Compound; Space group; System; Theory; Remark; Result; observed
Sr2MgNbO6; C2/m; +3% biaxial strain in the (001) plane; vdW-DF-cx; -; N(E) within ~0.2 eV of EF 0.653 states/eV per atom; -
WNi7; P-6m2; +3% uniaxial strain along [1-100], other dimensions held; DFT (PBEsol); -; calculated electronic band gap 0.00 eV; -
Cr4BC; I422; -; MN12-SX; -; N(E) within ~0.2 eV of EF 0.408 states/eV per atom; -
KGaSe2; I-42d; -; HSE06 hybrid DFT; -; ΔEf -1.05 eV atom⁻¹; -
ULi2O4; Cmmm; -; r2SCAN+D4; doubtful: it includes the strain energy of another functional's geometry; ΔEf -2.81 eV atom⁻¹; ULi2O4 (Pnma): formation enthalpy -1968.2 kJ/mol, or -2.9141 eV/atom (298.15 K)
Pt4TaSr2Si3; P-4m2; -; DFT (PBEsol); -; "N(E) within ~0.2 eV of EF 0.621 states/eV per atom; isotropic shear modulus μ (Hill approximation) 36.90 GPa; isotropic Young's modulus in the Voigt–Reuss–Hill (VRH) scheme 101.6 GPa; single-crystal elastic constant C11 186.6 GPa; single-crystal elastic constant C12 88.89 GPa; single-crystal elastic constant C13 130.3 GPa"; -
ZnCuPt2; Cmmm; -; HSE06 hybrid DFT; doubtful: it includes the strain energy of another functional's geometry; ΔEf -0.47 eV atom⁻¹; -
ZnCd2PbSe4; P1; -; r2SCAN meta-GGA; -; ΔEf -0.67 eV atom⁻¹; -